compound & space group & method & real part of the dielectric constant at a wavelength of 633 nm & imaginary part of the dielectric function at 633 nm \\
\hline
tetragonal MgAlSi & #129 & DFT (r2SCAN) & -0.91 & 8.1 \\
orthorhombic ZrRhAs & #62 & DFT (r2SCAN) & 7.1 & 24 \\
hexagonal MgRhB & #180 & DFT (r2SCAN) & 7.4 & 20 \\
orthorhombic LaRhC$_2$ & #38 & DFT (r2SCAN) & 13 & 15 \\
Y5Bi4Te & I4/m & r²SCAN+rVV10 & 12 & 11 \\
hexagonal Hf$_4$AuAlN$_2$ & #187 & DFT (r2SCAN) & -1.6 & 18 \\
monoclinic Co$_2$Ni$_2$Rh & #12 & DFT (r2SCAN) & -12 & 26 \\
rhombohedral YAg$_2$Zn$_9$ & #166 & DFT (r2SCAN) & 1.1 & 30 \\
hexagonal VCoGa & #194 & DFT (r2SCAN) & -11 & 22 \\
hexagonal Sc$_3$Mg$_3$Pd$_2$Pt & #189 & DFT (r2SCAN) & -8.2 & 14 \\
rhombohedral KLi$_2$Cu$_2$As$_2$ & #166 & DFT (r2SCAN) & 5.5 & 3.5 \\
tetragonal La$_5$Cu$_2$Ga$_3$Al$_{15}$ & #107 & DFT (r2SCAN) & -5.7 & 26 \\
Sr2CuZn4Si3 & P-4m2 & DFT (r2SCAN) & 9.9 & 16 \\
tetragonal Ta$_2$Mo & #123 & DFT (r2SCAN) & -2.8 & 19 \\
Sc2NbC2 & C2/c & DFT (r2SCAN) & 4.1 & 9.9 \\
trigonal Mg$_6$Pd$_2$Pt & #164 & DFT (r2SCAN) & -11 & 12 \\
orthorhombic MgIrPtB & #38 & DFT (r2SCAN) & 2.3 & 21 \\
tetragonal Mg$_4$NiPt$_3$ & #139 & DFT (r2SCAN) & -12 & 16 \\
tetragonal La$_2$ScPd$_4$Sb$_3$ & #115 & DFT (r2SCAN) & 3.9 & 14 \\
tetragonal SnBi$_2$Te & #129 & r²SCAN+rVV10 & -28 & 26 \\
orthorhombic HfCuSi & #62 & DFT (r2SCAN) & 7.8 & 19 \\
orthorhombic ZrCu$_2$P$_2$ & #63 & DFT (r2SCAN) & 1.6 & 23 \\
MgNi5Ga4 & P4/mmm & DFT (r2SCAN) & -0.41 & 9.4 \\
monoclinic ZrPd$_2$Au$_2$ & #12 & DFT (r2SCAN) & 11 & 22 \\